BaSbAs2 in C2/m, no. 12, In substitutional on Sb, 1 in 8 by hybrid DFT (HSE06) -> DOS near E_F (about ±0.4 eV) 0.099 states/eV per atom
K2NaMnCl6 in I4/m, no. 87, neutral Cl self-interstitial, 30-atom cell by DFT (r2SCAN) -> highest spin magnetic moment among all atomic sites 3.734 μ_B
CaPt4Ga6 in P-6m2, Si substituting for Ga (5-fold site), 1 in 18 by DFT (r2SCAN) -> ΔE_sub 0.04 eV
Ta2WMoN4 in P3m1, neutral Ta-on-Mo antisite, 32-atom cell by DFT (r2SCAN) -> avg. 1NN radial relaxation around the defect (+ outward, − inward) -0.005 angstrom, largest atomic shift in the host crystal 0.043 angstrom
LaScPd2 in P4/mmm, neutral La-on-Pd antisite, 32-atom cell, from the pure elements by r2SCAN+SOC -> formation enthalpy 2.62 eV
Sc3ZnGa3Ge2 in P-62m, no. 189 by PET-OMat-S (machine-learned potential) -> volume 18.1 Å³/atom
Ti2FeCoSb2 (11-20) in R3m, no. 160, 6.2 Å film by DFT-PBEsol -> E_vac − E_F 4.22 eV
HfPt6Ga in P4/mmm, no. 123, neutral Pt monovacancy (next to 4 Ga and 8 Pt), 32-atom cell by hybrid DFT (HSE06) -> DOS near E_F (about ±0.4 eV) 0.346 states/eV per atom
CoPt5Ni6 (001) in Immm, no. 71, 16.8 Å film by PET-OMat-S (machine-learned potential) -> surface energy per unit area 2.03 J/m²
YNbSn in P4/nmm, no. 129, neutral Nb-on-Y antisite defect, 24-atom cell by hybrid DFT (HSE06) -> DOS near E_F (about ±0.4 eV) 0.588 states/eV per atom
CaPtP (11-20) in P63/mmc, no. 194, 8.0 Å film by mBEEF (remark: doubtful: it includes the strain energy of another functional's geometry) -> surface energy per unit area 1.19 J/m²
Hg2Zn2SeTe3 (11-20) in P3m1, no. 156, 6.6 Å film by DFT (r2SCAN) -> ionization potential 5.62 eV